{"compound": "Hf5Rh6Au", "space_group": "Immm", "method": "DFT (r2SCAN)", "average Bader charge of Hf [e]": 1.71, "average Bader charge of Rh [e]": -1.29, "average Bader charge of Au [e]": -0.80}
{"compound": "skutterudite LaRu4As12", "method": "DFT (r2SCAN)", "average Bader charge of La [e]": 1.68, "average Bader charge of Ru [e]": -0.07, "average Bader charge of As [e]": -0.12}